First-principles data

- Ti(N(CH3)2)2Cl2 adsorbed on Al-terminated Al3Ti(110) precovered with 8.6 C per nm², A = 1.4 nm²: RPBE//rev-vdW-DF2 (remark: the same calculation in rev-vdW-DF2 missed its lab check on clean surfaces; the surface itself rearranges; the layer rearranges into a lower form than its reference; it may split as it lands; the layer has a lower arrangement that the search missed; may include a further rebuilding of the surface) adsorption energy E_ads (negative = bound) -1.53 eV, E_ads − E_ads(clean surface), positive if weaker -1.36 eV